Computed values

According to PBEsol, a substitutional Ga impurity at the Zn site (Ga<sub>Zn</sub>) in Ca<sub>3</sub>ZnMnO<sub>6</sub> (R-3c) (1 in 4) (remark: not the ground state) has a net spin moment of the cell of 11 μB and a largest spin moment on one atom of 2.353 μB. At the r²SCAN+rVV10 level, a neutral vacancy on the Se sublattice (V<sub>Se</sub>) (site 2 of 2) in Sc<sub>2</sub>Se<sub>3</sub> (C2/c) (30-atom cell) (remark: doubtful: the moment doesn't fit the electron count, so bands are partly filled on this k-mesh) shows a net spin moment of the cell of 1.079 μB and a largest spin moment on one atom of 0.126 μB. At the PBEsol level, a substitutional C impurity at the N site (C<sub>N</sub>) (next to 6 Al) in YSc<sub>2</sub>Al<sub>3</sub>N<sub>6</sub> (P-3m1) (1 in 24) shows a net spin moment of the cell of 0.955 μB. According to TM, a substitutional As impurity at the Se site (As<sub>Se</sub>) in Ga<sub>2</sub>SeTe<sub>2</sub> (Cc) (1 in 6) has a net spin moment of the cell of 1 μB and a largest spin moment on one atom of 0.349 μB. According to PBEsol, P substituting for Se (site 2 of 3) in Mg2CdSe3 (Cc) (1 in 18) has a net spin moment of the cell of 1 μB and a largest spin moment on one atom of 0.327 μB. According to r²SCAN+rVV10, Ge substituting for Bi (site 2 of 2) in Ca2Bi2O7 (Imma) (1 in 8) has a net spin moment of the cell of 1 μB and a largest spin moment on one atom of 0.190 μB. According to PBEsol, neutral interstitial F (F<sub>i</sub>) in NaLaHf<sub>2</sub>O<sub>6</sub> (Imm2) (30-atom cell) has a net spin moment of the cell of 1 μB and a largest spin moment on one atom of 0.445 μB. According to r2SCAN, a substitutional Zr impurity at the Lu site (Zr<sub>Lu</sub>) (site 2 of 3) in Lu<sub>2</sub>Te<sub>3</sub> (R-3) (1 in 12) has a net spin moment of the cell of 1 μB and a largest spin moment on one atom of 0.552 μB. At the PBEsol level, a neutral vacancy on the F sublattice (V<sub>F</sub>) in SrGeF<sub>6</sub> (R-3) (32-atom cell) shows a net spin moment of the cell of 1 μB and a largest spin moment on one atom of 0.185 μB. At the HSE06 level, a substitutional Cu impurity at the Mg site (Cu<sub>Mg</sub>) in MgGd<sub>3</sub>O (R-3m) (1 in 6) shows a net spin moment of the cell of 0.878 μB and a largest spin moment on one atom of 7.135 μB. According to LDA, Pd substituting for Ca in cubic CaSiO3 perovskite (Pm-3m) (12.5% Pd) has a net spin moment of the cell of 1.997 μB and a largest spin moment on one atom of 1.225 μB. At the N12 level, a neutral vacancy on the F sublattice (V<sub>F</sub>) (site 3 of 3) in CsY<sub>2</sub>F<sub>7</sub> (Cmmm) (40-atom cell) (remark: doubtful: the moment doesn't fit the electron count, so bands are partly filled on this k-mesh) shows a net spin moment of the cell of 0.718 μB and a largest spin moment on one atom of 0.121 μB.